Computed values

1. Cs₂AgRhCl₆ (#225): DFT-PBE crystallographic density Dx 4.18 g/cm3, formation energy with respect to competing phases -7 meV atom⁻¹, cohesive energy Ec 3.02 eV per atom
2. SrCuF₆ (#166): DFT-r2SCAN crystallographic density Dx 4.49 g/cm3, formation energy with respect to competing phases -4 meV atom⁻¹, cohesive energy Ec 3.80 eV per atom, density of states at the Fermi level 0.32 per eV per atom